First-principles data

formula; symmetry; case; method; remark; result
the aqueous cleavage of the Si-N bond of Si(NH2)F2-N(SiH3)2 (a cluster model of silicon nitride) by HF2⁻ with NH4⁺; -; 3 further explicit waters, etchant at 1 mol/L, its parts already together, associative path; ωB97M-V/C-PCM//B3LYP-D4; "this method missed its lab check; probably overstates the barrier, as another protonated group would leave first; ωB97M-V's Si-N barriers are far below those from measured etch rates"; "Δ‡G at 25 °C (greatest increase from the reactants or any preceding local minimum) 38.1 kJ mol⁻¹; base-10 logarithm of the per-bond Eyring rate in s⁻¹ at 25 °C and a pre-associated etchant concentration of 1 mol L⁻¹ 6.1"
HI* dissociation into H* and I* on CH2CHCH2-covered Mo(110) (CH2CHCH2 coverage 2.7 nm⁻²); -; in-plane cell area 1.12 nm²; rev-vdW-DF2; -; "I-H separation at the saddle point for the dissociating bond 1.90 Å; magnitude of the imaginary vibrational wavenumber at the saddle point, slab kept rigid 445 1/cm; total net Bader charge of the adsorbed species in the TS geometry -0.33 e; ΔE_ZPE‡ for the forward reaction -0.04 eV"
amorphous Ga-Zn oxide (Ga:Zn = 1:1); -; "Ga atom (bonded to 4 O; 3.74 Å from the defect) at an O vacancy holding two H (charge 0; as two H on metals; the missing O was bonded to 1 Ga and 2 Zn; nearest metals Ga at 1.8 Å, Zn at 2.0 Å, Zn at 2.1 Å, Zn at 2.8 Å and Zn at 3.7 Å)"; r²SCAN; "such values missed their lab check; a learned potential made the glass"; "⁷¹Ga quadrupolar coupling constant C_Q 13.7 MHz; asymmetry parameter of the nuclear quadrupole interaction 0.69"
(101) surface of α-cristobalite SiO2 with 4.9 Q³ silanols per nm²; -; "reaction O-AlEt(OH)* + H2O → O-Al(OH)2* + C2H6 (co-reactant's ligand exchange; following O-H* + AlEt3 → O-AlEt2* + C2H6 and then O-AlEt2* + H2O → O-AlEt(OH)* + C2H6; the grafted Al is bonded to one O and one OH of the surface), in-plane supercell area of 1.63 nm²"; rev-vdW-DF2//r2SCAN+rVV10; not checked against measurements; "overall reaction energy ΔE (isolated reactants → isolated products) -1.43 eV; pre-desorption reaction energy E_rxn (vs. separated reactants) -1.68 eV; energy required to desorb the gaseous product 0.25 eV"
reactant complex of the gas-phase abstraction Ir(acac)(cod) + CH3 → Ir(cyclo[CH2CH2CHCHCH2CHCHCH])(acac) + CH4; -; "doublet; acac: acetylacetonate, cod: 1,5-cyclooctadiene"; PW6B95-D3(BJ)//ωB97X-D3(BJ); not checked against measurements; enthalpy at 298 K with respect to the infinitely separated reactants -68.6 kJ mol⁻¹
SiO2 on a 4H-SiC(11-20) substrate; -; "C atom (bonded to 3 Si at 1.78 to 1.81 Å; 2.0 Å from the defect's centre; 5.4 Å into the 4H-SiC from the interface) at a Si vacancy (charge -2; spin moment 2 μB; 3.8 Å into the 4H-SiC from the interface) in a stack"; PBEsol ΔSCF on HSE06 geometries; "atoms' shifts narrowly missed their lab check; one small model of the interface"; "initial-state component of the C 1s binding-energy shift, referenced to the average peak position inside pristine 4H-SiC -1.63 eV; screening contribution to the C 1s binding-energy shift, referenced to the average peak position inside the 4H-SiC without the defect -0.71 eV"
GaN; P63mc; Se on N's site at the threading screw (c-type) dislocation, Burgers vector [0001], line along [0001], lowest core structure found, one defect per 10.4 Å of line; r²SCAN; -; "dNN(Se), bulk, q = +1 2.32 Å; Löwdin atomic charge on Se in the bulk (q = +1) 0.02 e"
baddeleyite-type HfO2; -; hafnium-site niobium next to an oxygen vacancy (NbHf–VO), charge 0, spin 1/2, on the O site with 4 Hf at a mean 2.20 Å, about C1 symmetry, nucleus: Hf with 7 O at 2.04 to 2.24 Å, 3.56 Å from the atom with the most spin; HSE; "hardly checked against measurements for such a metal; the isotropic part lacks core polarization"; "isotropic hyperfine coupling constant of ¹⁷⁷Hf 9.19 MHz; ¹⁷⁷Hf dipolar HFC A_dip (A∥ = A_iso + 2A_dip) 0.38 MHz"
bare CoSi2(111), ending in a Si-Co-Si trilayer; -; recoil ejection of Si from the surface, kick along the outward normal to the Si atom, which has 3 Si-Si and 3 Si-Co bonds to the surface and is outermost, 1.10 nm² cell at 0 K, one trajectory after a recoil of 6.962 eV; r2SCAN molecular dynamics; -; "Si restoring force (t = 7.9 fs) 2.06 eV/Å; Si restoring force (t = 16.46 fs) 2.77 eV/Å; Si restoring force (t = 24.56 fs) 2.80 eV/Å; Si restoring force (t = 36.2 fs) 2.47 eV/Å; Si restoring force (t = 50.89 fs) 1.42 eV/Å; Si restoring force (t = 66.29 fs) 1.01 eV/Å"
diamond cubic Si; -; substitutional indium next to substitutional platinum (InSi–PtSi), μ_tot(q = +1) = 0 μB, μ_tot(q = 0) = 1 μB; r²SCAN; "from an extrapolated curve; such barriers missed their lab check, and real ones can be far lower"; Eb,n (classical, CC diagram, q = +1 before capture) 1.43 eV
α-CaF2; -; interstitial chromium (Cr_i); HSE; "a lower state may be missing; less sure for a partly filled d or f shell; the host's gap may be too narrow; this method missed its lab check"; "trap level Et − Ev (3+/2+) 3.26 eV; trap depth Ec − Et (3+/2+) 6.18 eV; trap level Et − Ev (2+/+) 5.93 eV; trap depth Ec − Et (2+/+) 3.52 eV; trap level Et − Ev (+/-) 8.37 eV; trap depth Ec − Et (+/-) 1.08 eV"
Ge-I; -; substitutional copper (CuGe), at the measured lattice, charge -2, spin 1/2, about Cs symmetry, nucleus: Ge with 4 Ge at 2.45 to 2.46 Å, 4.1 Å from the atom with the most spin, mean of 2 alike; HSE; "probably depends on the cell's size; sensitive to the k-mesh; the isotropic part lacks core polarization"; "isotropic component of the germanium-73 hyperfine tensor -6.87 MHz; b(⁷³Ge) (hyperfine tensor with A∥ = a + 2b) -1.93 MHz"
monoclinic ZrO2; P21/c; interstitial W; r2SCAN with HSE06 band edges; a lower state may be missing; lowest stable net charge -2 e
4H-SiC; -; silicon-site arsenic next to silicon-site beryllium (AsSi–BeSi), 4H, charge 0, S = 1/2, hexagonal and quasi-cubic Si sites, approx. C1 symmetry; r2SCAN on HSE06 geometries; -; "summed spin population Σρ(As) 0.00 electrons; summed spin population Σρ(Be) 0.05 electrons; summed spin population Σρ(C) 0.91 electrons; summed spin population Σρ(Si) 0.03 electrons"
bare Cu(100); -; "Si atom (in ClH2Si; bonded to 2 H and Cl, and to 2 Cu of the surface) of reacted SiH2Cl2 (split into ClH2Si (on Cu) and Cl (on Cu)), coverage 0.99 per nm²"; PBEsol ΔSCF on r2SCAN+rVV10 geometries; "not checked against measurements; other products may be lower"; EB(Si 2p3/2) + Φ(adsorbate-free surface) − EB(Si 2p3/2, Si bonded to 2 H and 2 Cl in SiH2Cl2 gas) -3.63 eV
reaction Rh(CH2CHCH2)(CO)2* → Rh(CH2CHCH2)(CO)* + CO* on Si-terminated MnP-type RhSi(011) (axes b < a < c) precovered with 7.6 I per nm²; -; in-plane cell area 1.58 nm²; harmonic transition-state theory on r2SCAN+rVV10//rev-vdW-DF2; "the same calculation in rev-vdW-DF2 missed its lab check on clean surfaces' barriers; an adsorbed state may be short-lived; may be too fast, as any rise to the separated fragments isn't counted"; "log10 kf(200 °C) in s⁻¹ 1.1; log10 kf(300 °C) in s⁻¹ 3.3; log10 kf(400 °C) in s⁻¹ 4.8"
dissociation SiH3Cl* → SiH3* + Cl* on the mixed Ru/Si-terminated RuSi(110) surface (CsCl structure) precovered with 16.5 Ru atoms per nm²; -; in-plane cell area 0.97 nm²; harmonic transition-state theory on r2SCAN+rVV10//rev-vdW-DF2; "the same calculation in rev-vdW-DF2 missed its lab check on clean surfaces' barriers; the surface itself rearranges; the program warned about an electronic state; may include the slab's own magnetism; only an estimate, as no saddle converged; may be too fast, as any rise to the separated fragments isn't counted; a reactant or product has no intact minimum"; log10 of the reverse rate constant in s⁻¹ at 300 °C, per site at unit coverages -19.6
transition state for the gas-phase protolysis reaction SnCl3I + HI → SnCl2I2 + HCl; -; singlet pathway; ωB97X-D3(BJ); -; "r(H–Cl) for the bond being formed 1.56 Å; Mayer bond order (MBO) of the H–Cl bond being formed 0.45"
ZrSiO4; I41/amd; N on O's site, charge +2, spin 1/2, about C1 symmetry, nucleus: Zr with 7 O at 2.02 to 2.45 Å and 1 N at 2.21 Å, 2.21 Å from the atom with the most spin; HSE; "a lower, rearranged state exists; the isotropic part is numerically unsure by about 3 MHz; the isotropic part lacks core polarization"; "smallest-magnitude principal value of the ⁹¹Zr hyperfine tensor 5.17 MHz; ⁹¹Zr hyperfine interaction tensor eigenvalue of second-largest magnitude 6.78 MHz; ⁹¹Zr hyperfine interaction tensor eigenvalue of greatest magnitude 7.84 MHz"
amorphous In-Ga-Zn oxide (In:Ga:Zn = 2:1:3); -; "O atom (bonded to 3 In and 1 Zn; 3.84 Å from the defect) at an O vacancy (charge +2; the missing O was bonded to 2 In and 2 Zn; nearest metals In at 2.4 Å, In at 2.4 Å, Zn at 2.6 Å, Zn at 3.4 Å and Zn at 3.5 Å)"; r²SCAN; "not checked against measurements; a learned potential made the glass; without the cell's charged background, about 0.2 eV higher per unit of positive charge; with the core hole its sign may differ"; "initial-state O 1s core-level shift (CLS) from the mean O binding energy in the defect-free film 0.11 eV; initial-state chemical shift of the O 1s XPS binding energy from the same atom's defect-free value 0.16 eV"
hexagonal TaN; P-6m2; Ar_i diffusion, kick-out configuration with Ar in place of N at the energy minimum, transport along the fastest axis [001]; r2SCAN + harmonic transition-state theory; "not checked against measurements; the small cell strains the interstitial, raising its energy; a lower, broken-up form of the interstitial isn't counted; the small cell strains the saddle, raising its energy; a lower path may have been missed; most of the impurity would be trapped at vacancies, so a measured diffusivity would be lower; reaching this path from the most stable site may cost more"; "common logarithm of the diffusion constant in m² s⁻¹ at 100 °C -43.8; common logarithm of the diffusion constant in m² s⁻¹ at 400 °C -27.4; common logarithm of the diffusion constant in m² s⁻¹ at 800 °C -19.8; diffusion Ea (local Arrhenius slope, 400 °C) 2.72 eV; log10 of the diffusion pre-exponential factor D0 (m²/s) at 400 °C -7.0"
hexagonal NbSi2; P6_222; Ta impurity, chemical potentials bounded by the elemental phases or spontaneous vacancy formation, competing compounds not considered; optB86b-vdW on r2SCAN geometries; not checked against measurements; "activation energy for interstitial diffusion at equilibrium under Nb-rich conditions, referenced to the most stable site 5.24 eV; activation energy for interstitial diffusion at equilibrium under Si-rich conditions, referenced to the most stable site 6.84 eV"
bare rutile SnO2(110); -; ordered monolayer of the alcohol C12H26O (R-OH → RO* + H*, R = dodecyl, H* on a surface anion); BEEF-vdW on rev-vdW-DF2 geometries; "not checked against measurements; sensitive to the slab's thickness; a small difference, which magnifies errors; at one density or more, protons moved, so the layer isn't quite the equation's product"; ΔE per added molecule (3.11 → 4.66 molecules/nm², ΔE < 0 favorable) -0.8 eV
A-La2O3; -; lanthanum-site silicon next to interstitial hydrogen (Si_La–H_i), charge +1, spin 1/2, about C1 symmetry, nucleus: H with 1 O at 0.97 Å and 2 La at 2.79 to 2.82 Å, part of the defect, 2.79 Å from the atom with the most spin; HSE; "this charge is never the stable one; probably depends on the cell's size"; "¹H A-tensor principal component of least magnitude -0.46 MHz; intermediate-magnitude principal value of the ¹H hyperfine tensor -0.81 MHz; ¹H A-tensor principal component of greatest magnitude 1.87 MHz"